First-principles data

an isolated La⁰–Pb⁰ atom pair (lowest electronic state found, classical scattering by the repulsive part of the potential, by centre-of-mass energy) was studied in scalar-relativistic CCSD(T) (remark: not checked against measurements; less sure, as one determinant describes the pair poorly), where its σ$_{MT}$(E = 100 eV) equals 6.53 Å², its σ$_{MT}$(E = 300 eV) equals 4.14 Å², its σ$_{MT}$(E = 1000 eV) equals 2.38 Å² and its σ$_{MT}$(E = 3000 eV) equals 1.33 Å².